Computed values

Q: What does r2SCAN+rVV10 give for simple cubic elemental bismuth (Pm-3m) (remark: metallic, and in good metals electrons carry most of the heat)?
A: The bulk over shear modulus is 2.65, the longitudinal sound speed is 2.81 km/s, the transverse sound speed is 1.41 km/s, the mean sound speed is 1.58 km/s, the Debye temperature is 146 K and the minimum lattice thermal conductivity is 0.30 W/(m K).
As measured, Bi (R-3m) has a longitudinal speed of sound of 2.18 km/s (plate (bulk) velocity). As measured, Bi (phase not stated, 3-layer polytype) has a Debye temperature of 120 K (calorimetric, Debye curve fitted where Cm = half of 3R). As measured, Bi (α-As type, R-3m) has a transverse speed of sound of 1140 m/s, or 1.14 km/s.

Q: What does r²SCAN give for Pt12CrTi3 (P4/mmm) (remark: metallic, and in good metals electrons carry most of the heat)?
A: The bulk over shear modulus is 2.26, the longitudinal sound speed is 4.75 km/s, the transverse sound speed is 2.51 km/s, the mean sound speed is 2.80 km/s, the Debye temperature is 338 K and the minimum lattice thermal conductivity is 0.89 W/(m K).

Q: What does r²SCAN give for Pt3Cu2Zn (P-3m1) (remark: metallic, and in good metals electrons carry most of the heat)?
A: The bulk over shear modulus is 3.72, the longitudinal sound speed is 4.24 km/s, the transverse sound speed is 1.89 km/s, the mean sound speed is 2.13 km/s, the Debye temperature is 266 K and the minimum lattice thermal conductivity is 0.78 W/(m K).

Q: What does r2SCAN+rVV10 give for InSn2Bi (Pmmn) (remark: metallic, and in good metals electrons carry most of the heat)?
A: The bulk over shear modulus is 2.20, the longitudinal sound speed is 3.24 km/s, the transverse sound speed is 1.72 km/s, the mean sound speed is 1.92 km/s, the Debye temperature is 188 K and the minimum lattice thermal conductivity is 0.40 W/(m K).

Q: What does r²SCAN give for RhPS (Pca2_1)?
A: The bulk over shear modulus is 1.51, the longitudinal sound speed is 7.28 km/s, the transverse sound speed is 4.32 km/s, the mean sound speed is 4.79 km/s, the Debye temperature is 576 K and the minimum lattice thermal conductivity is 1.4 W/(m K).

Task: estimate the r²SCAN result for SnPd2Ti2 (R-3m) (remark: metallic, and in good metals electrons carry most of the heat).
Answer: bulk over shear modulus 4.10, longitudinal sound speed 4.77 km/s, transverse sound speed 2.05 km/s, mean sound speed 2.31 km/s, Debye temperature 270 K and minimum lattice thermal conductivity 0.76 W/(m K)

Task: estimate the r²SCAN result for PdIrLa2C (P4/mmm) (remark: metallic, and in good metals electrons carry most of the heat).
Answer: bulk over shear modulus 2.80, longitudinal sound speed 4.24 km/s, transverse sound speed 2.09 km/s, mean sound speed 2.34 km/s, Debye temperature 250 K and minimum lattice thermal conductivity 0.60 W/(m K)

Task: estimate the r²SCAN result for SnTaLa (P4/nmm) (remark: metallic, and in good metals electrons carry most of the heat).
Answer: bulk over shear modulus 2.07, longitudinal sound speed 3.78 km/s, transverse sound speed 2.05 km/s, mean sound speed 2.28 km/s, Debye temperature 228 K and minimum lattice thermal conductivity 0.49 W/(m K)

Q: What does r2SCAN+rVV10 give for WP2O8 (P-3m1)?
A: The bulk over shear modulus is 1.33, the longitudinal sound speed is 6.11 km/s, the transverse sound speed is 3.74 km/s, the mean sound speed is 4.13 km/s, the Debye temperature is 541 K and the minimum lattice thermal conductivity is 1.5 W/(m K).

Task: estimate the r²SCAN result for GaNd3O6 (Cmc2_1).
Answer: bulk over shear modulus 2.44, longitudinal sound speed 5.65 km/s, transverse sound speed 2.91 km/s, mean sound speed 3.26 km/s, Debye temperature 394 K and minimum lattice thermal conductivity 1.1 W/(m K)

Q: What does r²SCAN give for PtIrZr2 (Amm2) (remark: metallic, and in good metals electrons carry most of the heat)?
A: The bulk over shear modulus is 3.89, the longitudinal sound speed is 4.38 km/s, the transverse sound speed is 1.92 km/s, the mean sound speed is 2.16 km/s, the Debye temperature is 243 K and the minimum lattice thermal conductivity is 0.65 W/(m K).

Q: What does r²SCAN give for PdMo2Hf3 (Cmmm) (remark: metallic, and in good metals electrons carry most of the heat)?
A: The bulk over shear modulus is 2.85, the longitudinal sound speed is 4.34 km/s, the transverse sound speed is 2.13 km/s, the mean sound speed is 2.39 km/s, the Debye temperature is 271 K and the minimum lattice thermal conductivity is 0.70 W/(m K).

Q: What does r²SCAN give for AlInP2 (P-4m2)?
A: The bulk over shear modulus is 1.89, the longitudinal sound speed is 6.05 km/s, the transverse sound speed is 3.37 km/s, the mean sound speed is 3.75 km/s, the Debye temperature is 393 K and the minimum lattice thermal conductivity is 0.88 W/(m K).

Q: What does r²SCAN give for RbSr2Nb3O10 (P4/mmm)?
A: The bulk over shear modulus is 3.05, the longitudinal sound speed is 5.40 km/s, the transverse sound speed is 2.58 km/s, the mean sound speed is 2.90 km/s, the Debye temperature is 352 K and the minimum lattice thermal conductivity is 0.98 W/(m K).

Q: What does r²SCAN give for PtRuMg4La2 (Amm2) (remark: metallic, and in good metals electrons carry most of the heat)?
A: The bulk over shear modulus is 2.21, the longitudinal sound speed is 3.87 km/s, the transverse sound speed is 2.06 km/s, the mean sound speed is 2.30 km/s, the Debye temperature is 239 K and the minimum lattice thermal conductivity is 0.54 W/(m K).

Task: estimate the r²SCAN result for Zn3Ru2Y (P6/mmm) (remark: metallic, and in good metals electrons carry most of the heat).
Answer: bulk over shear modulus 2.88, longitudinal sound speed 4.93 km/s, transverse sound speed 2.40 km/s, mean sound speed 2.70 km/s, Debye temperature 316 K and minimum lattice thermal conductivity 0.84 W/(m K)